Simulation summary

Task: estimate the HISS result for AgZr3 (I4/mmm, no. 139).
Answer: lowest optical-branch frequency at the BZ center (negative for an imaginary mode) 51.95 cm-1

Q: What does vdW-DF-C09 give for MnIr2 (Cmmm, no. 65)?
A: The total magnetic moment per atom is 0.79 Bohr magnetons per atom.